Simulation summary

We ran r²SCAN, from the Fermi surface on the nickel silicide Ni9Si (space group #65) and found that its mean plasma frequency is 4.66 eV.